First-principles data

## monoclinic (P21/c) Hf0.5Zr0.5O2 with La on 12.5% of the cation sites and Mo on 6.25% of the cation sites, stress-free, one quasi-random Hf13Zr13La4Mo2O64 cell
DFT (PBEsol) results
remark: not checked against measurements; the monoclinic phase is strongly distorted
energy relative to the polar Pca21 phase: -26.3 meV per formula unit

## barium-doped o-Hf0.75Zr0.25O2 (Pbcn), dopant content 3.12% of cation sites, compensating oxygen-vacancy content 1.56% of oxygen sites, zero stress, one Hf23Zr8BaO63 special quasirandom structure (SQS)
DFT (PBEsol) results
remark: not checked against measurements
energy relative to the polar Pca21 phase: 76.1 meV per formula unit

## Hf0.5Zr0.5O2 in the tetragonal P42/nmc phase with 3.12% aluminum and 3.12% phosphorus substitution on the cation sublattice, zero stress, one Hf15Zr15AlPO64 special quasirandom structure (SQS)
DFT-LDA results
remark: the same calculation in r2SCAN+rVV10 missed its lab check; the tetragonal cell is distorted, and is tetragonal only on average
energy relative to the polar Pca21 phase: -38.8 meV per formula unit

## P21/c monoclinic ZrO2 in which Se occupies 6.25% of the anion sites, no external stress, supercell composition Zr32O60Se4
r2SCAN meta-GGA results
remark: not checked against measurements
energy relative to the polar Pca21 phase: -57.6 meV per formula unit